DFT results

r2SCAN on r2SCAN+rVV10 geometries run on monoclinic ZrO2(-111) hydroxylated to 4.5 bridged OH groups/nm², surface Zr atom (bonded to 6 O, and to N of the adsorbate; 1.5 Å below the adsorbate-free surface's top heavy atom; one of 2 alike) beside the adsorbed product of the step O-H* + ZrCp(NMe2)3 → O-Zr(C5H5)(NMe2)2* + HNMe2, areal coverage of 0.75 per square nanometer (remark: the product may have lower forms) finished: Bader atomic charge q(Zr) in the electronic ground state = 2.65 e, net Bader charge of the core-ionized zirconium atom, core-hole charge included = 2.67 e, spread of initial-state Zr 3d5/2 binding-energy shifts over like sites (maximum minus minimum) = 0.27 eV